La2IrRh in Fm-3m was studied in r²SCAN+D3(BJ)-ATM (remark: doubtful), where its mean Fermi velocity equals 3.744 10⁵ m/s.
Ga2Zr in P6/mmm (shear strain of +3% between the [0001] and [11-20] directions) was studied in r²SCAN+SOC (remark: doubtful), where its mean Fermi velocity equals 4.683 10⁵ m/s.
Au2AgZn in P4/mmm was studied in PBEsol (remark: doubtful), where its mean Fermi velocity equals 10.91 10⁵ m/s.
Within r2SCAN, GaPtNiLa in R3m (remark: doubtful) is found to have a mean Fermi velocity of 4.803 10⁵ m/s.
Within r²SCAN+D3(BJ)-ATM, ZnHf2N in R-3m (+2.4% (0001) biaxial strain, out-of-plane dimension fixed) (remark: doubtful) is found to have a mean Fermi velocity of 5.017 10⁵ m/s.
LaZn2Ca in Fm-3m was studied in HSE06 (remark: doubtful), where its mean Fermi velocity equals 4.966 10⁵ m/s.
ZrTiLiIn in P4mm was studied in rSCAN (remark: doubtful), where its mean Fermi velocity equals 2.540 10⁵ m/s.
IrBaTe in P-6m2 was studied in HSE06 (remark: doubtful), where its mean Fermi velocity equals 5.686 10⁵ m/s.